{"compound": "gas-phase reaction Te(OEt)2 + H2O → Te(OH)(OEt) + EtOH", "method": "r2SCAN-D4//PBE0-D3(BJ)", "remark": "not checked against measurements; the barrier from the reactants' complex may be much higher", "ΔH^‡ at 298 K for one step, referenced to isolated reactants [kJ mol⁻¹]": 38.5}
{"compound": "monoclinic HfO2", "space_group": "P21/c", "system": "Al on Hf's site next to Al on Hf's site, charge -2, atom: Al with 5 O at 1.85 to 2.02 Å, part of the defect", "method": "PBEsol ΔSCF on r2SCAN geometries", "remark": "such values missed their lab check, which had only other elements", "Al 2p core-level binding energy shift relative to substitutional Al on the Hf site in charge state -1 [eV]": -0.24}
{"compound": "Si vacancy near the heterointerface of Si₀.₅Ge₀.₅ coherently grown on Si(001)", "system": "depth 2.0 Å in Si (interface 1), site coordinated by 4 Si", "method": "HSE06", "remark": "one site in one model", "M_tot (spin) for charge state -1 [μB]": 1, "smallest Si-Si interatomic distance across the vacant site (charge state -1) [Å]": 2.79, "max. Hirshfeld spin per atom (Si, q = -1) [μB]": 0.25}
{"compound": "He + La system (two neutral atoms in free space)", "system": "zero of energy at infinitely separated atoms, lowest electronic state obtained", "method": "scalar-relativistic MP2", "remark": "not checked against measurements", "interaction energy at a separation of 0.8 Å [eV]": 66.71, "interaction energy at a separation of 0.9 Å [eV]": 43.98, "interaction energy at a separation of 1 Å [eV]": 29.94, "interaction energy at a separation of 1.1 Å [eV]": 20.87, "interaction energy at a separation of 1.2 Å [eV]": 14.71, "interaction energy at a separation of 1.3 Å [eV]": 10.38}